First-principles data

r2SCAN gives Ti₄Cr (space group I4/m, #87) (+3% biaxial strain in the (001) plane, other dimensions held) (remark: without LO-TO splitting) a highest-frequency Γ mode without LO–TO splitting of 255 cm^-1.